BEEF-vdW against the same mixture relaxed again predicts that MgB2O4 (magnesium metaborate) [#15] (compare: mixture) has a BEEF-vdW energy relative to the mixture of competing phases of 66 meV/atom.
BEEF-vdW against the same mixture relaxed again gives Ca2MgBe6Al3P9 [#173] (compare: mixture) a BEEF-vdW energy relative to the mixture of competing phases of 74 meV/atom.
BEEF-vdW against the same mixture relaxed again predicts that HfFeSi3 [#20] (compare: mixture) has a BEEF-vdW energy relative to the mixture of competing phases of 5 meV/atom.
BEEF-vdW against the same mixture relaxed again predicts that ZrNbWN5 [#62] (compare: mixture) has a BEEF-vdW energy relative to the mixture of competing phases of 5 meV/atom.
BEEF-vdW against the same mixture relaxed again predicts that YW4B [#59] (compare: mixture) has a BEEF-vdW energy relative to the mixture of competing phases of 36 meV/atom.
BEEF-vdW against the same mixture relaxed again gives Y3ScO6 [#148] (compare: mixture) a BEEF-vdW energy relative to the mixture of competing phases of -3 meV/atom.
BEEF-vdW against the same mixture relaxed again predicts that BeGeW2Te6 [#2] (compare: mixture) has a BEEF-vdW energy relative to the mixture of competing phases of 23 meV/atom.
BEEF-vdW against the same mixture relaxed again predicts that FeCoAl3 [#107] (compare: mixture) has a BEEF-vdW energy relative to the mixture of competing phases of 30 meV/atom.
BEEF-vdW against the same mixture relaxed again predicts that GeRu2O5 [#15] (compare: mixture) has a BEEF-vdW energy relative to the mixture of competing phases of 123 meV/atom.
BEEF-vdW against the same mixture relaxed again predicts that Pt3AlO2 [P-3m1] (compare: mixture) has a BEEF-vdW energy relative to the mixture of competing phases of 33 meV/atom.
BEEF-vdW against the same mixture relaxed again gives YRhZnSi [#63] (compare: mixture) a BEEF-vdW energy relative to the mixture of competing phases of 20 meV/atom.
BEEF-vdW against the same mixture gives SnS6 [P-1] (compare: mixture) (remark: relaxed again to a c axis 8% longer than its try's) a BEEF-vdW energy relative to the mixture of competing phases of 19 meV/atom.